Relaxed structures from a DFT study of La on Hf's site near the interface of monoclinic HfO2(001) on amorphous SiO2

They can include metastable forms and reference structures, such as a clean host or a free molecule. Learned potentials proposed many of the starting structures, and made any amorphous part.

A periodic cell (Hf99LaO356Si78, charge -1), relaxed in HSE06:
534
Lattice="11.5873 11.5557 0 -11.3424 11.5557 0 0 0 26.6217" pbc="T T T"
O 0.531 4.076 0.034
O -1.011 1.844 0.104
O 2.878 8.742 0.064
O -3.557 8.862 0.096
O -8.063 11.292 0.066
O 3.436 11.349 0.089
O -0.866 13.39 0.105
O 0.618 15.644 0.07
O 3.008 20.187 0.101
O 1.136 6.729 0.16
O 7.981 8.926 0.168
O 1.283 18.296 0.212
O -5.393 15.564 0.273
O 6.289 15.695 0.31
O -1.834 5.297 0.534
O 0.584 9.288 0.523
O -8.61 13.814 0.497
O 2.892 13.877 0.508
O 0.718 20.869 0.475
Hf -5.787 11.399 0.633
O -3.904 11.83 0.598
O -1.776 16.892 0.566
O 6.385 6.538 0.665
Hf 5.619 11.347 0.707
O 7.523 11.753 0.711
O -6.024 7.008 0.781
La 3.98 6.771 0.868
Hf -1.467 9.048 0.957
Hf 3.656 18.331 0.976
Hf -1.302 20.582 0.968
Hf 0.743 2.238 1.217
Hf 0.889 13.806 1.22
Hf -3.854 16.264 1.167
Hf -3.702 4.492 1.254
Hf 9.214 12.337 1.415
Hf -2.292 12.473 1.423
Hf -6.748 14.641 1.4
Hf 4.854 14.744 1.389
Hf 2.362 10.104 1.547
Hf 0.168 5.622 1.571
Hf -9.066 10.102 1.556
Hf 0.227 17.155 1.595
Hf -4.648 8.006 1.665
O 3.496 4.743 1.789
Hf 7.005 7.976 1.781
O 5.721 9.532 1.761
O -10.163 11.872 1.788
O 1.303 11.901 1.783
O 8.414 14.234 1.818
O -3.141 14.357 1.782
O 3.744 16.449 1.765
O -5.64 9.733 1.87
O -0.845 7.369 1.998
O -0.703 18.924 2.036
O 10.115 10.695 2.405
O -1.387 10.765 2.381
O -5.9 12.978 2.371
O 5.6 13.024 2.377
O 0.872 3.765 2.542
O -3.73 6.182 2.458
O 1.04 15.338 2.547
O -8.179 8.359 2.574
O 3.187 8.473 2.635
O -0.665 1.74 2.743
O -2.856 8.696 2.709
O 3.925 10.995 2.718
O -0.55 13.347 2.734
O -3.5 17.705 2.716
O 8.675 8.666 2.769
O -7.637 10.952 2.799
O 6.426 15.59 2.829
O -5.133 15.661 2.805
O 1.817 17.836 2.809
O 1.618 6.259 2.894
O -1.155 5.13 3.227
O 3.669 14.413 3.235
O 5.723 7.477 3.336
O 1.169 9.766 3.268
O 8.272 12.123 3.317
O -3.227 12.186 3.293
O -7.861 14.339 3.281
O -0.929 16.706 3.304
O 1.347 21.281 3.26
O -5.567 7.598 3.498
Hf 0.307 11.575 3.637
Hf -4.212 13.937 3.639
Hf 2.613 4.603 3.688
Hf -1.977 6.979 3.688
Hf 4.791 9.319 3.702
Hf -6.629 9.352 3.742
Hf -11.129 11.563 3.656
Hf 7.257 13.855 3.688
Hf 2.741 16.175 3.691
Hf -1.813 18.503 3.78
Hf 4.093 12.609 4.02
Hf -0.618 3.371 4.144
Hf 1.742 7.944 4.126
Hf -2.81 10.342 4.069
Hf 8.679 10.314 4.119
Hf -7.367 12.582 4.061
Hf 1.902 19.494 4.136
Hf -5.151 5.702 4.169
Hf -0.481 14.916 4.17
Hf -5.019 17.24 4.23
O 6.653 9.979 4.408
O -4.817 10.068 4.439
O -9.414 12.306 4.448
O 2.055 12.345 4.403
O -2.621 3.055 4.505
O 4.306 5.37 4.508
O -2.495 14.64 4.51
O 4.441 16.96 4.478
O -0.265 7.576 4.572
O -0.077 19.117 4.611
O -0.942 10.571 5.039
O -5.479 12.909 5.039
O 5.981 12.859 5.035
O 1.288 3.634 5.111
O -3.257 5.938 5.116
O 10.549 10.56 5.062
O 1.434 15.196 5.111
O 3.636 8.242 5.167
O -7.816 8.255 5.165
O -3.105 17.499 5.236
O -0.325 1.472 5.34
O 4.367 10.709 5.319
O -0.192 13.029 5.337
O 2.051 6.091 5.447
O -2.533 8.401 5.368
O -7.081 10.72 5.361
O 6.716 15.331 5.384
O -4.74 15.364 5.384
O 2.192 17.634 5.421
O -2.368 19.944 5.405
O 1.348 8.985 5.921
O -3.188 11.31 5.92
O 8.268 11.288 5.931
O -7.753 13.589 5.933
O 3.719 13.595 5.905
O 1.499 20.549 5.925
O -0.977 4.391 5.959
O 5.947 6.661 6.037
O -0.836 15.925 5.997
O -5.511 6.596 6.053
Hf 1.583 1.74 6.285
Hf -2.988 4.063 6.336
Hf -0.63 8.627 6.332
Hf 6.266 10.95 6.267
Hf -5.175 10.977 6.289
Hf 1.719 13.293 6.275
Hf 3.913 6.36 6.372
Hf -2.853 15.62 6.365
Hf 4.054 17.916 6.375
Hf -0.468 20.181 6.362
Hf 3.098 9.651 6.734
Hf -1.442 11.978 6.706
Hf 10.024 11.98 6.712
Hf -6.028 14.31 6.714
Hf 5.438 14.303 6.714
Hf 0.767 5.069 6.783
Hf -3.766 7.357 6.78
Hf -8.352 9.663 6.753
Hf 0.904 16.622 6.798
Hf -3.628 18.905 6.826
O 2.136 11.446 7.039
O -4.756 9.132 7.097
O 6.721 9.134 7.107
O -9.325 11.45 7.064
O -2.373 13.788 7.138
O 9.081 13.79 7.126
O 4.485 16.086 7.14
O 4.378 4.544 7.155
O -0.161 6.862 7.237
O -0.018 18.414 7.261
O -0.592 10.284 7.643
O 6.326 12.592 7.649
O 1.646 3.359 7.72
O -5.134 12.612 7.663
O 1.778 14.909 7.718
O -0.464 21.841 7.657
O -2.9 5.66 7.768
O -7.464 7.962 7.772
O 3.993 7.963 7.774
O -2.763 17.205 7.83
O -6.676 10.525 7.941
O 4.78 10.519 7.915
O 0.227 12.847 7.948
O 0.097 1.292 7.951
O -2.118 8.198 8.033
O -4.32 15.183 7.998
O 7.14 15.181 7.99
O 2.578 17.473 8.048
O 2.447 5.916 8.052
O -1.98 19.746 8.056
O 2.004 9.301 8.507
O -2.521 11.637 8.519
O 8.95 11.64 8.523
O -7.059 13.991 8.543
O 4.411 13.987 8.542
O 2.129 20.856 8.517
O -0.317 4.71 8.622
O -0.173 16.267 8.642
O -4.801 7.039 8.68
O 6.656 7.032 8.689
Hf -5.795 8.81 8.937
Hf 5.663 8.809 8.931
Hf -10.375 11.116 8.878
Hf 1.088 11.113 8.867
Hf -3.43 13.429 8.901
Hf 8.029 13.427 8.894
Hf 3.325 4.209 8.973
Hf 3.449 15.761 8.973
Hf -1.235 6.514 9.06
Hf -1.103 18.065 9.087
Hf 4.827 12.147 9.276
Hf -6.638 12.158 9.285
Hf 0.159 2.898 9.37
Hf -4.365 5.208 9.426
Hf 2.489 7.554 9.449
Hf -2.087 9.835 9.353
Hf 9.38 9.837 9.363
Hf 0.287 14.446 9.375
Hf -4.239 16.761 9.455
Hf 2.617 19.111 9.457
O -4.071 9.537 9.731
O 7.393 9.532 9.731
O -8.633 11.811 9.675
O 2.83 11.812 9.661
O -1.831 2.44 9.864
O 0.526 7.103 9.923
O -1.702 13.998 9.872
O -6.247 16.445 9.873
O 5.219 16.452 9.861
O 0.66 18.656 9.942
O -0.21 10.133 10.2
O 6.71 12.394 10.248
O -0.084 21.688 10.211
O 2.018 3.18 10.309
O -4.754 12.4 10.258
O 2.148 14.732 10.309
O -2.507 5.376 10.393
O -7.038 7.738 10.394
O 4.423 7.738 10.394
O -2.379 16.946 10.442
O 0.465 0.992 10.55
O -6.322 10.228 10.518
O 5.137 10.227 10.505
O 0.59 12.544 10.547
O -3.999 14.848 10.538
O 7.455 14.845 10.526
O 2.833 5.599 10.643
O 2.959 17.153 10.643
O -1.772 7.909 10.734
O -1.64 19.47 10.743
O 2.108 8.83 11.11
O 8.972 10.946 11.145
O -2.493 10.951 11.138
O -7.023 13.182 11.069
O 4.443 13.17 11.064
O 2.238 20.391 11.116
O -0.215 3.87 11.253
O -0.082 15.416 11.266
O -4.748 6.12 11.52
Hf -9.02 12.763 11.524
Hf 2.447 12.761 11.52
O -4.632 17.672 11.523
Hf -2.252 3.625 11.576
Hf 4.706 5.922 11.63
Hf 7.065 10.445 11.601
Hf -4.4 10.454 11.603
Hf -2.116 15.175 11.596
Hf 4.836 17.48 11.626
Hf 0.116 8.242 11.709
Hf 0.246 19.803 11.72
Hf -0.706 11.526 11.828
Hf 10.759 11.527 11.835
Hf 6.253 13.748 11.786
Hf -5.211 13.755 11.795
Hf -7.608 9.466 11.901
Hf 3.852 9.458 11.892
Hf 1.553 4.587 12.028
Hf 1.683 16.144 12.034
O 3.024 11.134 12.341
Hf -3.051 7.028 12.383
O 7.53 8.745 12.371
O -3.937 8.757 12.38
O -8.435 11.142 12.351
Hf -2.92 18.572 12.373
O -6.331 15.411 12.502
O 5.134 15.406 12.488
O 1.461 6.866 12.576
O 1.594 18.429 12.585
O -0.448 9.831 12.709
O -0.32 21.391 12.72
O 2.54 2.887 12.842
O -1.705 13.196 12.801
O 9.758 13.197 12.796
O 2.667 14.44 12.846
O -4.138 12.223 12.88
O 7.324 12.221 12.875
O -7.451 7.708 13.003
O 4 7.704 13.001
O -3.726 14.621 13.045
O 7.737 14.619 13.034
O -2.121 4.939 13.08
O -6.004 10.501 13.092
O 5.458 10.498 13.082
O -1.98 16.476 13.108
O -0.979 7.061 13.179
O -10.648 12.207 13.155
O 0.814 12.201 13.152
O -0.85 18.611 13.176
O 3.285 5.383 13.279
O 3.419 16.944 13.277
Si -7.35 14.654 13.541
Si 4.123 14.655 13.539
Si 2.714 6.875 13.592
O 4.903 13.148 13.596
O -6.559 13.151 13.594
Si -3.093 13.254 13.646
Si 8.369 13.254 13.638
Si 2.85 18.436 13.596
O 0.469 4.769 13.651
O 0.61 16.33 13.662
Si -0.883 5.568 13.932
Si -0.745 17.127 13.945
Si -6.307 11.607 14.232
Si 5.156 11.601 14.227
O 1.599 9.812 14.27
O 1.734 21.381 14.275
O -3.381 6.923 14.369
O -3.255 18.468 14.356
Si -10.635 11.282 14.468
Si 0.824 11.272 14.464
O 2.301 7.398 15.069
O -0.679 11.01 15.062
O 3.923 11.045 15.068
O 10.793 11.018 15.067
O -7.539 11.062 15.079
O -7.477 15.029 15.062
O 4.019 15.059 15.054
O 2.442 18.967 15.073
O -3.142 13.232 15.27
O 8.316 13.23 15.262
O -5.206 11.81 15.384
O 6.254 11.8 15.383
O -1.07 5.348 15.53
Si 1.614 8.791 15.539
O 8.984 9.092 15.55
O -0.913 16.933 15.549
Si 1.751 20.359 15.543
O -2.499 9.101 15.571
O -9.829 11.965 15.72
O 1.634 11.951 15.714
Si -3.222 7.647 15.78
Si -3.105 19.206 15.759
O 0.071 8.641 15.969
Si -1.11 9.766 16.017
O 0.208 20.204 15.969
Si -0.98 21.322 16.012
Si -4.453 12.946 16.23
Si 7.011 12.935 16.228
Si -8.561 11.136 16.307
Si 2.901 11.118 16.297
O -4.676 7.822 16.438
O 6.775 7.865 16.389
O -5.339 14.305 16.423
O 6.123 14.29 16.437
Si -6.738 15.14 16.478
Si 4.729 15.133 16.487
O 4.753 5.171 16.718
O -8.999 9.607 16.686
O 2.46 9.591 16.678
O 4.893 16.709 16.774
O -2.402 6.883 16.983
O -2.317 18.431 16.976
Si -1.192 5.821 17.066
Si -1.083 17.399 17.082
O 0.191 6.513 17.537
O -1.226 10.32 17.512
O 10.227 10.316 17.507
O -7.784 14.54 17.539
O 3.657 14.521 17.514
O -7.926 11.895 17.569
O 3.538 11.875 17.558
O 0.269 18.128 17.588
O -6.883 7.706 17.651
O 4.597 7.702 17.663
O -4.145 12.337 17.694
O 7.332 12.325 17.688
Si -5.371 8.305 17.793
Si 6.112 8.3 17.777
Si 4.22 6.139 17.907
O -5.123 9.89 17.861
O 6.35 9.883 17.893
Si 4.323 17.704 17.923
O 2.743 17.56 18.115
O -1.438 4.668 18.22
O 2.649 5.987 18.152
O -1.315 16.234 18.229
Si 3.204 13.241 18.369
Si -8.244 13.26 18.389
O 1.526 1.732 18.714
Si -4.428 11.079 18.707
Si 7.048 11.082 18.719
O 1.631 13.259 18.692
Si 1.215 6.358 18.768
Si 1.329 17.929 18.78
O 6.713 7.642 19.143
Si -1.396 10.59 19.078
Si 10.079 10.596 19.074
O 5.036 5.606 19.19
O -4.823 7.694 19.204
O 5.093 17.214 19.253
O -2.992 10.701 19.371
O 8.486 10.714 19.385
O -0.597 11.937 19.444
O 10.891 11.938 19.432
O 1.318 7.728 19.594
O 1.464 19.275 19.642
Si -0.75 4.379 19.693
O 0.652 5.189 19.73
O -7.341 13.285 19.709
O 4.104 13.278 19.69
Si -0.617 15.935 19.695
O 0.791 16.736 19.727
Si 0.519 13.022 19.849
Si 0.405 1.476 19.858
O -0.715 9.393 19.933
O -5.52 11.366 19.857
O 5.96 11.391 19.867
O -0.577 20.953 19.922
O -0.432 2.836 20.005
Si 6.189 6.38 20.004
O -0.305 14.39 19.991
Si -5.338 6.428 20.066
O -4.098 5.449 20.332
O -3.929 16.941 20.285
O 1.825 10.125 20.441
Si 0.735 8.916 20.49
O -9.628 10.126 20.462
Si 0.863 20.48 20.503
Si -6.499 12.332 20.694
Si 4.948 12.338 20.685
O -1.683 4.858 20.925
O -1.527 16.41 20.946
O -10.143 12.553 21.207
O 1.321 12.553 21.195
O 5.487 6.794 21.409
O -6.029 6.814 21.487
O 3.809 11.536 21.546
O -5.455 13.234 21.517
O 5.956 13.268 21.518
Si -3.146 5.007 21.56
Si -9.249 11.237 21.594
Si 2.204 11.229 21.58
O -7.645 11.543 21.561
Si -3.006 16.546 21.551
O -6.052 15.726 21.923
O 0.581 8.461 22.037
O 5.341 15.745 21.997
O 7.866 15.141 22.148
O 0.673 20.045 22.054
O -3.559 15.128 22.176
Si -5.066 14.531 22.378
Si 6.366 14.551 22.384
Si 5.036 5.67 22.485
Si 5.141 17.248 22.577
O -3.086 17.761 22.639
O -3.179 6.179 22.696
O 3.507 5.717 22.915
O -9.731 10.604 23.026
O 1.72 10.599 23.008
O 3.652 17.364 23.126
Si 0.746 9.324 23.397
Si 0.881 20.89 23.416
O -5.382 17.419 23.8
O -5.473 5.836 23.856
O -0.708 9.816 23.874
O -5.328 14.027 23.901
O 6.182 14.019 23.909
Si -4.077 6.599 23.997
Si -3.962 18.138 23.971
O -0.544 21.381 23.969
O -4.349 8.164 24.239
O 1.648 4.694 24.287
O 7.146 8.133 24.333
O -1.212 12.252 24.314
O 10.219 12.263 24.324
O -0.262 2.987 24.416
Si 3.167 5.187 24.423
O -0.136 14.545 24.429
O 1.839 16.182 24.39
O -3.192 10.41 24.463
O 8.288 10.392 24.5
O -7.891 12.984 24.547
O 1.31 8.424 24.6
O 3.643 13.002 24.588
Si 3.339 16.711 24.586
O 1.475 19.951 24.587
O -0.791 5.499 24.761
Si -1.658 10.753 24.765
Si 9.808 10.769 24.806
O -0.607 17.073 24.791
Si -6.608 13.984 24.873
Si 4.935 13.976 24.916
O -7.283 15.439 24.851
O 4.286 15.444 24.954
Si 0.309 4.365 25.054
Si 0.446 15.906 25.082
Si -0.409 1.618 25.208
Si -0.271 13.164 25.209
O -3.171 17.459 25.21
O -3.342 6.017 25.317
Si -4.193 9.417 25.271
Si 7.297 9.411 25.339
O 3.443 6.343 25.439
O -5.532 10.2 25.672
O 5.946 10.184 25.717
O -10.262 12.61 25.667
O 1.239 12.65 25.674
O 3.549 17.764 25.73
Si -1.8 6.214 25.791
Si -1.685 17.745 25.787
O -1.384 7.73 26.01
Si -8.62 12.62 25.953
Si 2.874 12.672 25.98
O -1.259 19.264 26.015
Si 1.419 8.207 26.197
Si 1.523 19.762 26.184
O -6.236 13.297 26.32
O -1.479 10.736 26.37
O 9.978 10.785 26.422
O 5.33 13.36 26.379
